DFT results

With PBEsol, we obtain for Ga4AlAs4Sb (R3m) a B0 of 65 GPa.
With r2SCAN, we obtain for Cu substituting for Sn in rutile SnO2 (P42/mnm) (1 in 8) a cell length a of 4.754 Å, a cell length c of 3.162 Å, a ⟨dNN⟩ (dopant site, 6-fold coordination) of 1.976 Å and a volumetric strain based on volume per atom of -1.941 %.
Calculations on the lanthanum chromium aluminum germanide La₃CrAl₃Ge₂ (#189) with SevenNet-l3i5 (machine-learned potential) yield a single-crystal elastic constant C44 of 45.83 GPa, a polycrystalline Poisson's ratio ν (Hill average) of 0.311, a longitudinal sound speed in the polycrystalline material of 4.415 km s⁻¹, a vt (polycrystal) of 2.314 km s⁻¹ and a Debye temperature ΘD from the average sound velocity of 273.3 K.
Calculations on the (110) surface of CaMg₂Cu₂ intermetallic (#36) (8.1 Å thick film) with LDA yield an E_vac − EF of 3.63 eV.
With PBEsol, we obtain for N substituting for O (4-fold site) in Ca2ScMoO6 (C2/m) (8.33% N) a cell length a of 9.451 Å, a unit-cell parameter b of 5.596 Å, a cell length c of 5.543 Å, a ⟨dNN⟩ (dopant site, 2-fold coordination) of 1.987 Å and a volumetric strain based on volume per atom of 0.442 %.
Calculations on a (010)-oriented film of lanthanum gold arsenide La₃Au₂As₄ (ca. 8 Å thick, in the ordered crystal's own setting, outermost As sites occupied by Bi) with PBEsol yield an average nearest-neighbor distance of 2.714 Å, a geometric thickness (center to center of the outermost atoms) of 7.588 Å and a distance from a substituted site to the nearest host atom in the film of 2.808 Å.
Calculations on the (10-10) surface of LaPd2Ga (P63/mmc) (7.6 Å film) with HSE06 yield a calculated bandgap of 0.00 eV.
Calculations on a neutral Te monovacancy in a sheet of Se₂Te (36-atom cell, Se-rich growth conditions) with r2SCAN (remark: doubtful) yield an energy of formation of 3.00 eV.
Calculations on a neutral F interstitial defect in GaGeNaO₄ (#82) (vs. pure elements, 35 atoms/cell) with LDA (remark: doubtful: it includes the strain energy of another functional's geometry) yield an energy of formation of -0.41 eV.
With PET-OMat-S (machine-learned potential), we obtain for Na substituting for Sr in Sr2Ir3Rh (R-3m) (1 in 8) a substitution energy E_sub of 1.29 eV.
Calculations on the (101̄0) surface of tin arsenide SnAs (#194) (3.4 Å thick film) with r2SCAN (remark: doubtful) yield an E_vac − EF of 4.68 eV.
Calculations on the (001) surface of Ca8Mg2Rh (C2/m) (13.4 Å film) with LDA yield an E_vac − EF of 1.97 eV.
Calculations on Ba₆Ni₂O₇Si (#1) (dopant pair: middle) with HSE06 yield a calculated largest energy gap near the Fermi level of 1.111 eV, a calculated energy gap between occupied and unoccupied states of 1.111 eV, a net spin magnetic moment per cell of 6 Bohr magnetons and a largest local magnetic moment (spin contribution) of 1.552 Bohr magnetons.
Calculations on a neutral Se monovacancy (site 6 of 8) in S₂Se₈Sn₃Ta₂ (#156) (vs. pure elements, 45 atoms/cell) with HSE06+D3(BJ) (remark: doubtful: it includes the strain energy of another functional's geometry) yield an energy of formation of 1.75 eV.
With PBEsol, we obtain for AlMg₃O₈ScSi (#8) a calculated bandgap of 3.14 eV.
With r2SCAN, we obtain for the (001) surface of LiVSi2O6 (C2/c) (7.4 Å film) a density of states N(E) averaged over approximately EF ± 0.2 eV of 0.198 states/eV per atom, a spin polarisation in the vicinity of the Fermi level of 100 % and a largest local magnetic moment (spin contribution) of 2.118 Bohr magnetons.
Calculations on the ordered Mg₂Si₀.₂₅Sn₀.₇₅ (111) surface (#221) (11.5 Å thick film) with PBEsol yield an EA of 3.16 eV.
Calculations on Ti2IrSi2 (P4/mbm) with N12 yield a density of states N(E) averaged over approximately EF ± 0.2 eV of 0.561 states/eV per atom.
Calculations on a neutral O interstitial defect in Ni₄CuIn intermetallic (#216) (vs. pure elements, 24 atoms/cell) with PBEsol (remark: not the ground state; doubtful) yield an energy of formation of -0.42 eV.
Calculations on MgYAu₂ intermetallic (#123) with PET-OMat-S (machine-learned potential) yield a B0 of 72 GPa.
Calculations on the lanthanum yttrium copper oxide LaYCu₄O₈ (#82) with r2SCAN yield a density of states N(E) averaged over approximately EF ± 0.4 eV of 0.228 states/eV per atom, a spin polarisation in the vicinity of the Fermi level of 81.98 %, a largest local magnetic moment (spin contribution) of 0.323 Bohr magnetons and an enthalpy of mixing ΔH_mix from the I41/a end members LaCu₂O₄ and YCu₂O₄ of 3.336 meV per atom.
Calculations on the ordered LaCuGe₀.₅Sn₀.₅ (112̄0) surface (#187) (8.8 Å thick film) with vdW-DF3-opt1 yield an E_vac − EF of 3.71 eV.
With rev-vdW-DF2, we obtain for the (10-10) surface of ScHf2N3 (P-3m1) (11.0 Å film) an E_vac − EF of 4.43 eV.
Calculations on a neutral Pb monovacancy (site 1 of 2) in strontium lead sulfide SrPb₃S₄ (#65) (supercell of 32 atoms) with r2SCAN yield a calculated largest energy gap near the Fermi level of 1.103 eV and a calculated energy gap between occupied and unoccupied states of 0.000 eV.
Calculations on ScMo₂Al₄ intermetallic (#139) with vdW-DF3-opt2 yield a density of states N(E) averaged over approximately EF ± 0.4 eV of 0.496 states/eV per atom.
Calculations on Ca₃Mg₄ intermetallic (#139) with SevenNet-l3i5 (machine-learned potential) yield a mean atomic volume of 30.6 Å3/atom.
Calculations on a neutral W vacancy (site 2 of 2) in TiNb2WC2 (Pm) (24-atom cell, from the pure elements) with SevenNet-0 (machine-learned potential) yield an energy of formation of 3.19 eV.
With r²SCAN+D4, we obtain for the (100) surface of barium copper oxide Ba₂Cu₂O₃ (#12) (6.5 Å thick film) a surface formation energy of 0.62 J/m^2.
With r2SCAN, we obtain for CaBiS2Cl (C2/m) a cell length a of 13.35 Å, a unit-cell parameter b of 4.012 Å and a cell length c of 9.998 Å.
With r²SCAN+SOC, we obtain for a neutral Hf monovacancy (site 2 of 2) in hafnium vanadium carbide Hf₄VC₅ (#166) (supercell of 30 atoms) a density of states N(E) averaged over approximately EF ± 0.4 eV of 0.248 states/eV per atom.
With r2SCAN, we obtain for a (001)-oriented film of calcium indium iridium germanide CaIn₂Ir₄Ge₄ (~13 Å thick, indexed on the ordered crystal's axes) a density of states N(E) averaged over approximately EF ± 0.2 eV of 0.403 states/eV per atom.
Calculations on a sheet of MgSb2F8 with PBEsol yield an EA of 1.62 eV.